First-principles data

Within r2SCAN meta-GGA, cleavage on the (0001) plane of SiC (P63mc) (6H polytype, cut between atomic planes 1.89 Å apart, with Si outermost on one side and C on the other) is found to have a bonds cut per unit area of the cleavage plane of 12.2 per nm² and a longitudinal stiffness coefficient C_nnnn along the plane normal n of 578 GPa.